{"compound": "Li2MgAl3", "space_group": "I4_1/amd", "method": "DFT-PBEsol", "calculated density [g/cm^3]": 1.94, "N(E_F) [per eV per atom]": 0.37}
{"compound": "Cd2SI2", "space_group": "R-3m", "method": "r2SCAN+rVV10", "calculated density [g/cm^3]": 5.90, "formation energy with respect to competing phases [meV atom⁻¹]": 54, "E_coh per atom [eV atom⁻¹]": 2.41}
{"compound": "Ba4Sb2O", "space_group": "Cmcm", "method": "DFT-r2SCAN", "calculated density [g/cm^3]": 5.25, "formation energy with respect to competing phases [meV atom⁻¹]": -56, "E_coh per atom [eV atom⁻¹]": 4.08}
{"compound": "Y2MoRuB4", "space_group": "Pmn2_1", "method": "DFT-PBE", "calculated density [g/cm^3]": 6.75, "formation energy with respect to competing phases [meV atom⁻¹]": 50, "E_coh per atom [eV atom⁻¹]": 6.34, "N(E_F) [per eV per atom]": 0.22}
{"compound": "NiGeSe", "space_group": "Pca2_1", "method": "r2SCAN+rVV10", "calculated density [g/cm^3]": 7.25, "formation energy with respect to competing phases [meV atom⁻¹]": 17, "E_coh per atom [eV atom⁻¹]": 4.22, "N(E_F) [per eV per atom]": 0.05}
{"compound": "Zr2ReAl", "space_group": "F-43m", "method": "DFT-r2SCAN", "calculated density [g/cm^3]": 9.18, "E_coh per atom [eV atom⁻¹]": 5.82}
{"compound": "ordered W0.5Mo0.5O3", "space_group": "P1", "method": "r2SCAN+rVV10", "calculated density [g/cm^3]": 5.80, "formation energy with respect to competing phases [meV atom⁻¹]": 15, "E_coh per atom [eV atom⁻¹]": 6.13}
{"compound": "Zr2N2IBr", "space_group": "Pmm2", "method": "r2SCAN+D4", "calculated density [g/cm^3]": 4.97, "formation energy with respect to competing phases [meV atom⁻¹]": 20}
{"compound": "LaGeH", "space_group": "Cmcm", "method": "DFT-r2SCAN", "calculated density [g/cm^3]": 6.34, "formation energy with respect to competing phases [meV atom⁻¹]": -104, "E_coh per atom [eV atom⁻¹]": 4.28, "N(E_F) [per eV per atom]": 0.15}
{"compound": "Sr2TiGeO6", "space_group": "P4/mmm", "method": "DFT-r2SCAN", "calculated density [g/cm^3]": 5.68, "formation energy with respect to competing phases [meV atom⁻¹]": 19, "E_coh per atom [eV atom⁻¹]": 5.89}
{"compound": "Ac2Cu2I", "space_group": "P-6m2", "method": "r2SCAN+rVV10", "calculated density [g/cm^3]": 7.89, "formation energy with respect to competing phases [meV atom⁻¹]": -77, "E_coh per atom [eV atom⁻¹]": 4.15, "N(E_F) [per eV per atom]": 0.48}
{"compound": "Li2LaSiN3", "space_group": "C2/m", "method": "DFT-r2SCAN", "calculated density [g/cm^3]": 4.10, "formation energy with respect to competing phases [meV atom⁻¹]": 128, "E_coh per atom [eV atom⁻¹]": 4.87}
{"compound": "Cs2Sn2O3", "space_group": "Pm-3m", "system": "no spin", "method": "r2SCAN+rVV10", "calculated density [g/cm^3]": 5.11, "E_coh per atom [eV atom⁻¹]": 4.03, "lab value": "Cs2Sn2O3 (orthorhombic, Pnma): density = 4.84 g/cm³"}
{"compound": "SrCoO2", "space_group": "Fmmm", "method": "DFT-r2SCAN", "calculated density [g/cm^3]": 5.63, "formation energy with respect to competing phases [meV atom⁻¹]": 37, "E_coh per atom [eV atom⁻¹]": 5.11}
{"compound": "Hf4N5", "space_group": "C2/m", "method": "DFT-r2SCAN", "calculated density [g/cm^3]": 11.35, "formation energy with respect to competing phases [meV atom⁻¹]": -12, "E_coh per atom [eV atom⁻¹]": 7.39, "N(E_F) [per eV per atom]": 0.18}
{"compound": "YP12I3", "space_group": "P2_1/m", "method": "r2SCAN+rVV10", "calculated density [g/cm^3]": 3.60, "formation energy with respect to competing phases [meV atom⁻¹]": 24, "E_coh per atom [eV atom⁻¹]": 3.59}